Calculated properties

* Ba2AgCu (R3m), (11-20) biaxial strain, ε = -3%: r2SCAN meta-GGA V/N 37 Å^3/atom